First-principles data

monoclinic Pd5 Pt3 Te12 (Pm) by r2SCAN meta-GGA (remark: doubtful: it includes the strain energy of another functional's geometry) → formation energy from the elements -0.35 eV/atom
trigonal Ge3 S1 Se5 (P31m) by PET-MAD-S 1.6+D3(BJ) (machine-learned potential) → formation energy from the elements -0.20 eV/atom
orthorhombic As2 Bi5 Ga6 In2 Sb1 (Fmm2) by DFT (PBEsol) → formation energy from the elements -0.02 eV/atom
W3MoN4 (Pmn21) by HSE06 hybrid DFT (remark: doubtful: it includes the strain energy of another functional's geometry) → formation energy from the elements -0.08 eV/atom
monoclinic Be3 Ge4 Mg1 P8 (C2) by DFT (PBEsol) → formation energy from the elements -0.24 eV/atom
cubic Hf3 La2 O9 (I23) by r2SCAN meta-GGA → formation energy from the elements -3.64 eV/atom
Zr4AgZn (P4/mmm) by DFT-LDA (remark: doubtful: it includes the strain energy of another functional's geometry) → formation energy from the elements -0.15 eV/atom
GdPdSn (P-62m) by r2SCAN meta-GGA (remark: doubtful: it includes the strain energy of another functional's geometry) → formation energy from the elements -0.94 eV/atom
RuRhNiAl3 (P4mm) by HSE06 hybrid DFT → formation energy from the elements -1.02 eV/atom
Ge3Sn3Si2 (Cm) by DFT (PBEsol) → formation energy from the elements 0.06 eV/atom
monoclinic Ge8 S3 Se1 Te4 (Cm) by DFT-LDA (remark: doubtful: it includes the strain energy of another functional's geometry) → formation energy from the elements -0.18 eV/atom
rhombohedral Ba2 Cu1 Pt1 Zn6 (R3̄m) by r²SCAN+SOC (remark: doubtful: it includes the strain energy of another functional's geometry) → formation energy from the elements -0.34 eV/atom
orthorhombic Fe2 Pd3 Pt3 (Fmmm) by vdW-DF-cx (remark: not the ground state; doubtful: it includes the strain energy of another functional's geometry) → formation energy from the elements -0.15 eV/atom
monoclinic Ag4 Zn1 (C2/m) by MACE-MPA-0 (machine-learned potential) → formation energy from the elements -0.02 eV/atom
CeCu2Si2 (I4/mmm) by r2SCAN meta-GGA → formation energy from the elements -0.59 eV/atom
Sc2ZrTi3Nb2C8 (C2/m) by PET-OMAD-S (machine-learned potential) → formation energy from the elements -0.75 eV/atom